Calculated properties

monoclinic Mn<sub>2</sub>SnS<sub>6</sub> (C2/m, #12), two-dimensional (2D) nanosheet, 2L by v2-sregTM → largest spin moment on one atom 2.961 μB
CsGdS2 (R-3m) by PBEsol → largest spin moment on one atom 6.928 μB